Calculations on PbGa5PdRu5 [C2, #5] (dopants close together) with HSE06 (remark: doubtful: it includes the strain energy of another functional's geometry) yield an E(pair) − E(isolated defects) of -0.018 eV.
With HSE06, we obtain for a (110)-oriented zircon-type CeSiO4 surface (d_slab = 9.9 Å) a conduction band minimum below the vacuum level of 5.10 eV.
Calculations on a tungsten-for-sodium substitution (6-fold site) in Sn3AuNa2 [P63/mmc, #194] (1 of 8 replaced) with LDA (remark: doubtful: it includes the strain energy of another functional's geometry) yield a substitution energy E_sub of 4.71 eV.
Calculations on the neutral silicon self-interstitial in Ge7Si5 [Pm, #6] (24-atom supercell, Ge-rich conditions) with r²SCAN yield an energy of formation of 4.18 eV.
With r²SCAN+rVV10, we obtain for a gallium-for-germanium substitution in α-cristobalite GeO2 (1 of 8 replaced) a cell spin magnetic moment of 1 μB and a maximum local spin moment of 0.186 μB.
With r²SCAN, we obtain for a (001)-oriented Pd5CoFe6 surface [Immm, #71] (d_slab = 16.8 Å) a density of states N(E) averaged over approximately EF ± 0.2 eV of 0.703 states/eV per atom, a spin polarization near the Fermi level of -68.35 % and a maximum local spin moment of 3.323 μB.
Calculations on a neutral copper vacancy (next to 4 As, 2 Cu and 8 Pd) in Cu3Pd4As [I4/mmm, #139] (calculated in a cell of 32 atoms) with r²SCAN+SOC yield a density of states N(E) averaged over approximately EF ± 0.4 eV of 0.392 states/eV per atom.
With r²SCAN, we obtain for Ta3NbP4 [Pmm2] a density of states N(E) averaged over approximately EF ± 0.4 eV of 0.164 states/eV per atom.
With HSE06, we obtain for a neutral oxygen vacancy (3-fold site) in AmRbCO5 [P63/mmc, #194] (supercell size: 48 atoms, reference: pure elements) (remark: doubtful: it includes the strain energy of another functional's geometry) an energy of formation of 4.61 eV.
Calculations on the (010) surface of AgAl3 [Pmmn] (6.0 Å film) with r²SCAN+rVV10 (remark: doubtful) yield a density of states N(E) averaged over approximately EF ± 0.2 eV of 0.451 states/eV per atom.
With AM05, we obtain for La substituting for Y in YNiGe [Pnma] (1 in 8) a density of states N(E) averaged over approximately EF ± 0.4 eV of 0.612 states/eV per atom.
With PBEsol+DMFT, we obtain for VNbO4 [Pmc21, #26] a calculated bandgap energy of 1.21 eV.
With vdW-DF2, we obtain for Al4As3Sb [Cm, #8] a calculated largest gap near EF of 1.139 eV and a calculated HOMO-LUMO gap of 1.139 eV.
Calculations on a vanadium-for-osmium substitution in OsCl4 [Cmmm, #65] (1 of 6 replaced) with MACE-MPA-0 (machine-learned potential) (remark: doubtful: it includes the strain energy of another functional's geometry) yield a substitution energy E_sub of -3.62 eV.
Calculations on the (110) surface of RuIrO4 [I41md] (11.2 Å film) with PBEsol yield a work function φ of 5.80 eV.
Calculations on a (110)-oriented W3Ta5 surface [P4/mmm, #123] (d_slab = 4.6 Å) with optB88-vdW yield a work function φ of 4.30 eV.
With MS-B86bl, we obtain for Al2MoNbTi [P-1, #2] (remark: doubtful: it includes the strain energy of another functional's geometry) a mixing enthalpy with respect to C2/m Ti2MoAl2 and C2/m Nb2MoAl2 of 1.846 meV/atom.
With HSEsol, we obtain for a (001)-oriented Y3Te2S2 surface [C2/m, #12] (d_slab = 21.5 Å) a calculated bandgap energy of 0.00 eV.
Calculations on a (101)-oriented Bi2Mg2Ba surface [I4/mmm, #139] (d_slab = 4.4 Å) with r²SCAN yield a calculated smallest direct gap of 0.974 eV.
With r²SCAN, we obtain for a neutral copper vacancy in CuRa2PoO6 [Fm-3m, #225] (supercell size: 40 atoms, reference: pure elements) (remark: doubtful) an energy of formation of 3.43 eV.
Calculations on a (010)-oriented Pb4SSe3 surface [C2/m, #12] (d_slab = 10.7 Å) with HISS yield a VBM depth below vacuum of 4.97 eV.
Calculations on Bi substituting for Zr (13-fold site) in Zr6ZnN [P-1] (1 in 18) with vdW-DF3-opt2 yield a density of states N(E) averaged over approximately EF ± 0.4 eV of 0.823 states/eV per atom.
With optPBE-vdW, we obtain for Pb3S2Se [Immm, #71] a calculated smallest direct gap of 0.474 eV.
With r²SCAN, we obtain for a (110)-oriented TaCs2Br2I4 surface [C2/m, #12] (d_slab = 6.4 Å) a density of states N(E) averaged over approximately EF ± 0.2 eV of 1.051 states/eV per atom.
Calculations on an indium-for-palladium substitution (next to 4 Cu, 7 Pd and 3 Ti) in Cu4Pd7Ti [P-3m1, #164] (doped with 3.57% indium) with r²SCAN yield an a-axis length of 4.299 Å, a cell parameter along the c axis of 10.52 Å, an average distance from the dopant site to its 14 nearest neighbors of 2.856 Å and an atomic volume change ΔΩ/Ω0 of 0.972 %.
With HISS, we obtain for a (010)-cut slab of Ga4PdPtSc2 (film thickness ~8 Å, plane indexed on the ordered lattice) a calculated bandgap energy of 0.00 eV.
Calculations on a neutral magnesium vacancy in ZnSc2Mg [P4/mmm, #123] (supercell size: 32 atoms, reference: pure elements) with HSE06 (remark: doubtful: it includes the strain energy of another functional's geometry) yield an energy of formation of 1.73 eV.
Calculations on Bi2MgF12 [P-1, #2] with HSE12s yield a calculated smallest direct gap of 5.321 eV.
Calculations on the (10-10) surface of TaIrCo [P63/mmc] (3.7 Å film) with N12 yield a calculated bandgap energy of 0.00 eV.
Calculations on La2NiSn4 [Amm2] with MACE-MPA-0 (machine-learned potential) yield a ΔEf of -0.68 eV atom⁻¹.
With PBEsol, we obtain for a strontium-for-radium substitution (5-fold site) in Bi2CaRa2 [Cc, #9] (1 of 12 replaced) a calculated largest gap near EF of 0.517 eV and a calculated HOMO-LUMO gap of 0.517 eV.
With TM, we obtain for an isolated sheet of AgNbTaS4 a density of states N(E) averaged over approximately EF ± 0.4 eV of 0.416 states/eV per atom.